Simulation summary

gaseous Nb(NtBu)(NEt2)3⁺, doublet, cation of: (tert-butylimido)tris(diethylamido)niobium (TBTDEN) | ωB97X-D3(BJ) | lowest Hirshfeld spin population on one diethylamido ligand 0.00 | highest Hirshfeld spin population on one diethylamido ligand 0.89
gaseous SiH2(NEt2)2⁺, doublet, cation of: bis(diethylamino)silane (BDEAS) | ωB97X-D3(BJ) | lowest Hirshfeld spin population on one diethylamido ligand 0.04 | highest Hirshfeld spin population on one diethylamido ligand 0.91